Calculations on Al$_{4}$InN$_{4}$As (space group R3m, rhombohedral) with r2SCAN (remark: doubtful) yield a DOS within ~0.2 eV of E$_{F}$ of 0.055 states/eV per atom.
Calculations on molybdenum phosphide (MoP) (space group P$\bar{6}$m2, hexagonal) (+1.5% biaxial strain in the (0001) plane, other dimensions held) with LDA yield a DOS within ~0.2 eV of E$_{F}$ of 0.448 states/eV per atom and an average Fermi velocity of 5.592 10⁵ m/s.
Calculations on intermetallic V$_{3}$W$_{5}$ (space group Im$\bar{3}$m, cubic) (on the lattice of Ta3W5) with OFR2 yield a DOS within ~0.2 eV of E$_{F}$ of 0.705 states/eV per atom.
Calculations on C15 NbCo2 (space group Fd-3m) (+2% uniaxial strain along [111]) with PBEsol yield a DOS within ~0.2 eV of E$_{F}$ of 1.588 states/eV per atom, an E$_{strain}$ of 5.541 meV/atom and an axial stress under uniaxial loading (tensile positive) of 6.997 GPa.
Calculations on tin lead silicide (Sn$_{3}$Pb$_{2}$Si$_{3}$) (space group Amm2, orthorhombic) (at 2 GPa) with r2SCAN yield a DOS within ~0.2 eV of E$_{F}$ of 0.092 states/eV per atom.
Calculations on gold bromide (AuBr$_{3}$) (space group R$\bar{3}$m, rhombohedral) with r2SCAN yield a DOS within ~0.2 eV of E$_{F}$ of 0.386 states/eV per atom and an average Fermi velocity of 2.260 10⁵ m/s.
Calculations on magnesium indium oxide (Mg$_{6}$In$_{2}$O) (space group P4/mmm, tetragonal) with PBEsol+SOC (remark: doubtful: the average over energy may be far from the value at the Fermi level itself, and can even change the other way) yield a DOS within ~0.2 eV of E$_{F}$ of 0.309 states/eV per atom.
With optPBE-vdW, we obtain for GeSe$_{2}$ (space group P6$_{3}$mc, hexagonal) (-1.5% biaxial strain in the (0001) plane) a DOS within ~0.2 eV of E$_{F}$ of 0.335 states/eV per atom, an E$_{strain}$ of 4.771 meV/atom and a ⟨σ$_{∥}$⟩ (tension positive) of -2.029 GPa.
With HSE06, we obtain for HfNbCN (space group I41md) a DOS within ~0.2 eV of E$_{F}$ of 0.234 states/eV per atom.
Calculations on tungsten germanide (WGe$_{2}$) (space group I4/mmm, tetragonal) (+1% uniaxial strain along [110], other dimensions held) with r2SCAN yield a DOS within ~0.2 eV of E$_{F}$ of 0.207 states/eV per atom, an average Fermi velocity of 4.560 10⁵ m/s, an E$_{strain}$ of 1.899 meV/atom and an axial stress under uniaxial loading (tensile positive) of 4.011 GPa.
With MS1, we obtain for tin telluride (SnTe) (space group Pnma, orthorhombic) (at 1 GPa) a DOS within ~0.2 eV of E$_{F}$ of 0.029 states/eV per atom.
Calculations on intermetallic Sr$_{2}$CaAl (space group P4mm, tetragonal) with r2SCAN yield a DOS within ~0.2 eV of E$_{F}$ of 0.860 states/eV per atom, an average Fermi velocity of 3.986 10⁵ m/s, an unscreened plasma energy averaged over polarisation directions of 3.598 eV, an in-plane Drude plasma frequency of 3.421 eV, a free-carrier plasma energy in the c direction of 3.926 eV and an orientationally averaged ρλ figure of merit of 18.57 10⁻¹⁶ Ω m².
Calculations on zirconium indium nitride (Zr$_{3}$InN) (space group Pmmm, orthorhombic) with mBEEF yield a DOS within ~0.2 eV of E$_{F}$ of 0.632 states/eV per atom.
With PBEsol, we obtain for In$_{2}$Zr$_{4}$CO (space group P$\bar{3}$m1, trigonal) a DOS within ~0.2 eV of E$_{F}$ of 0.510 states/eV per atom, a VRH shear modulus G of 70.77 GPa, a Young's modulus (Voigt–Reuss–Hill average) of 180.5 GPa, an elastic stiffness coefficient c$_{11}$ of 220.8 GPa, an elastic stiffness coefficient c$_{12}$ of 83.00 GPa and an elastic stiffness coefficient c$_{13}$ of 93.52 GPa.
Calculations on MgCu2PbTe4 (space group I-42m) with PBEsol yield a DOS within ~0.2 eV of E$_{F}$ of 0.245 states/eV per atom.
With r2SCAN, we obtain for V$_{2}$Nb$_{3}$CN$_{4}$ (space group P3m1, trigonal) a DOS within ~0.2 eV of E$_{F}$ of 0.355 states/eV per atom.
With HISS, we obtain for intermetallic RhGa (space group Pm$\bar{3}$m, cubic) (on the lattice of CoGa) a DOS within ~0.2 eV of E$_{F}$ of 0.166 states/eV per atom and an average Fermi velocity of 8.234 10⁵ m/s.
Calculations on intermetallic VPd$_{2}$Pt (space group P4/mmm, tetragonal) (-2.4% biaxial strain in the (100) plane) with HISS (remark: doubtful: the cells may be in different spin or electronic states, so their differences needn't come from the stated change) yield a DOS within ~0.2 eV of E$_{F}$ of 0.378 states/eV per atom, a near-E$_{F}$ spin polarization of 4.54 %, a largest local magnetic moment (spin contribution) of 1.875 Bohr magnetons, an E$_{strain}$ of -1.837 meV/atom and a ⟨σ$_{∥}$⟩ (tension positive) of -5.641 GPa.
Calculations on HfPtZn2 (space group F-43m) with WC yield a DOS within ~0.2 eV of E$_{F}$ of 0.388 states/eV per atom and an average Fermi velocity of 4.231 10⁵ m/s.
With r2SCAN+rVV10, we obtain for intermetallic Ti$_{2}$Co (space group I4/mmm, tetragonal) (at 2 GPa) a DOS within ~0.2 eV of E$_{F}$ of 0.756 states/eV per atom, an average Fermi velocity of 3.434 10⁵ m/s, a near-E$_{F}$ spin polarization of 1.69 % and a largest local magnetic moment (spin contribution) of 1.187 Bohr magnetons.
Calculations on Zr2N (space group P42/mnm) (on the lattice of Ti2N) with SCAN yield a DOS within ~0.2 eV of E$_{F}$ of 0.491 states/eV per atom.
With HISS, we obtain for YRe2Ga2C (space group P4/mmm) (on the lattice of YMn2Ga2C) a DOS within ~0.2 eV of E$_{F}$ of 0.349 states/eV per atom.
With rSCAN, we obtain for intermetallic MgScZnPt (space group P4mm, tetragonal) a DOS within ~0.2 eV of E$_{F}$ of 0.490 states/eV per atom.
With r2SCAN+rVV10, we obtain for hafnium gallium carbide (Hf$_{2}$GaC) (space group R$\bar{3}$m, rhombohedral) (on the lattice of Ti2GaC) a DOS within ~0.2 eV of E$_{F}$ of 0.290 states/eV per atom and an average Fermi velocity of 6.227 10⁵ m/s.
With HSEsol, we obtain for intermetallic TaNb$_{3}$Mo$_{4}$ (space group Pmm2, orthorhombic) a DOS within ~0.2 eV of E$_{F}$ of 0.758 states/eV per atom.
With mBEEF, we obtain for niobium ruthenium oxide (NbRuO$_{4}$) (space group Cmmm, orthorhombic) (remark: doubtful: the cells may be in different spin or electronic states, so their differences needn't come from the stated change) a DOS within ~0.2 eV of E$_{F}$ of 0.605 states/eV per atom.
With vdW-DF2, we obtain for intermetallic ScHfZr$_{3}$ (space group Cm, monoclinic) (+0.8% biaxial strain in the (001) plane) a DOS within ~0.2 eV of E$_{F}$ of 1.619 states/eV per atom, an E$_{strain}$ of 1.131 meV/atom and a ⟨σ$_{∥}$⟩ (tension positive) of 0.954 GPa.
With PBEsol+SOC, we obtain for L12 CrCo3 (space group Pm-3m) (remark: doubtful: the cells may be in different spin or electronic states, so their differences needn't come from the stated change) a DOS within ~0.2 eV of E$_{F}$ of 1.631 states/eV per atom and a largest local magnetic moment (spin contribution) of 0.001 Bohr magnetons.
Calculations on PdSbAs (space group Pmn21) (-0.8% biaxial strain in the (001) plane) with r2SCAN+SOC yield a DOS within ~0.2 eV of E$_{F}$ of 0.373 states/eV per atom, an E$_{strain}$ of 1.750 meV/atom and a ⟨σ$_{∥}$⟩ (tension positive) of -1.650 GPa.
Calculations on intermetallic NiAu$_{2}$In (space group P4/mmm, tetragonal) with WC yield a DOS within ~0.2 eV of E$_{F}$ of 0.587 states/eV per atom and an average Fermi velocity of 5.727 10⁵ m/s.
Calculations on molybdenum tungsten germanide (MoWGe$_{4}$) (space group Cmmm, orthorhombic) (at 9 GPa) with r2SCAN yield a DOS within ~0.2 eV of E$_{F}$ of 0.156 states/eV per atom.
Calculations on silver tin antimonide (AgSn$_{2}$Sb) (space group R$\bar{3}$m, rhombohedral) with WC yield a DOS within ~0.2 eV of E$_{F}$ of 0.430 states/eV per atom and an average Fermi velocity of 9.480 10⁵ m/s.